First-principles data

Crystal  Symmetry  Case  Theory  Remark  Result  experiment
AuAl(110) surface  P4/nmm, #129  10.0 Å thin film  PET-OMAD-S (machine-learned potential)  -  surface energy per unit area 0.6 J/m2  -
CeGaO₃(001) surface  Pnma, #62  5.4 Å thin film  GGA-PBEsol  -  ⟨dNN⟩ 2.011 Å; slab thickness between the outermost nuclei 4.503 Å; smallest interatomic separation 1.906 Å  -
La₂Pd₆B  R3̄m, #166  Al-on-B substitution (Al_B), 1 out of 4  WC  -  DOS within ~0.4 eV of EF 0.340 states/eV per atom  -
Zn2PN3  Cmc21  Ni substituting for P, 12.5% Ni  r²SCAN  -  net spin magnetization integrated over the cell 1 μ_B; largest single-site spin moment (m_max) 0.604 μ_B  -
InGaAl₄Sb₆  P1, #1  -  r²SCAN  -  a 4.408 Å; lattice parameter b 7.641 Å; c-axis lattice parameter 11.64 Å  -
YAsSe(010) surface  Pnma, #62  9.6 Å thin film  HSE  doubtful: it includes the strain energy of another functional's geometry  surface energy per unit area 1.3 J/m2  -
AuAlSeS  Cm, #8  -  HISS  -  calculated band gap 2.5 eV  -
CaZnSn(001) surface  Pnma, #62  11.9 Å thin film  HSE  -  calculated band gap 0.0 eV  -
ordered Mg₀.₂₅Zn₀.₇₅S₀.₅Te₀.₂₅Se₀.₂₅  Pm, #6  -  GGA-PBEsol  -  bulk modulus B 60 GPa  -
Hf₄AuGeC₂  Amm2, #38  -  GGA-PBEsol  -  atomic volume 16 Å³ per atom  -
Cu₂HgSnTe₄  I4̄2m, #121  -  PBE0  -  calculated maximum gap around the Fermi energy 1.047 eV; calculated energy gap between occupied and unoccupied states 1.047 eV  -
W₂Ga₂Al₇  C2/m, #12  -  r²SCAN  -  DOS within ~0.4 eV of EF 0.330 states/eV per atom  -
spinel Mg₂SiO₄  -  Ta-on-Mg substitution (Ta_Mg), 1 out of 8  RS-DDH  -  calculated maximum gap around the Fermi energy 4.414 eV; calculated energy gap between occupied and unoccupied states 2.894 eV; net spin magnetization integrated over the cell 1 μ_B; largest single-site spin moment (m_max) 0.706 μ_B  undoped Mg2SiO4 (forsterite, Pnma): band gap = 8.7 eV (300 K, normal-incidence specular reflectance)
Ag6Al  C2/m  -  BEEF-vdW  -  DOS within ~0.4 eV of EF 0.270 states/eV per atom  -
Ca₅Ge₃O  Fmmm, #69  Co-on-Ge substitution (Co_Ge) (8-fold site), 1 out of 12  r²SCAN  -  a 10.90 Å; lattice parameter b 10.90 Å; c-axis lattice parameter 14.79 Å; mean dopant–neighbour distance over the 8 closest atoms 3.320 Å; volume change per atom -0.397 %  -
Nb₁₄WFe  P4/mmm, #123  neutral Nb monovacancy (V_Nb) (site 2 of 5), 32-atom cell, μi = μi(pure element)  HSE  doubtful: it includes the strain energy of another functional's geometry  defect formation energy 2.3 eV  -
Ru  -  substitutional Au atom (Au_Ru), 1 out of 36  GGA-PBEsol  -  DOS within ~0.4 eV of EF 0.782 states/eV per atom  -
CaH₂O₂-II  -  neutral H monovacancy (V_H) (site 2 of 2), cell size N_atoms = 40  MGGAC  -  net spin magnetization integrated over the cell 1 μ_B; largest single-site spin moment (m_max) 0.737 μ_B  -
Mg₃YZn₃(0001) surface  P6₃/m, #176  11.4 Å thin film  N12-SX  doubtful: it includes the strain energy of another functional's geometry  surface energy per unit area 1.2 J/m2  -
ordered In₀.₅Ga₀.₅MnO₃  R3, #146  -  HSE  -  calculated energy gap between occupied and unoccupied states 1.436 eV; largest single-site spin moment (m_max) 4.255 μ_B  -
ordered In₀.₅Ga₀.₅P  R3̄m, #166  Cd-on-In substitution (Cd_In), 1 out of 8  B3PW91  doubtful  net spin magnetization integrated over the cell 0.000 μ_B; largest single-site spin moment (m_max) 0.000 μ_B  -
BaH₅O₃Cl  P4/nmm, #129  Y-on-Ba substitution (Y_Ba), 1 out of 4  MACE-MPA-0+D3(BJ) (machine-learned potential)  -  substitutional energy -0.4 eV  -
Fe₃Al₂Si₃  P1̄, #2  Te-on-Al substitution (Te_Al) (13-fold site), 1 out of 8  r2SCAN+rVV10  doubtful  net spin magnetization integrated over the cell 3 μ_B; largest single-site spin moment (m_max) 0.976 μ_B  -
FeNi₄Zn₃  P4/mmm, #123  -  SevenNet-0 (machine-learned potential)  -  bulk modulus B 137 GPa  -